First-principles data

According to HSE06@PBE, Ge₂SbAsTe₅ [P3m1, #156] (remark: doubtful: the step to a band edge, which was taken from another method's bands, may not hold here) has a computed band gap of 0.34 eV.
According to HSE06@PBE, HgSbNI₂ [Amm2, #38] has a computed band gap of 2.07 eV.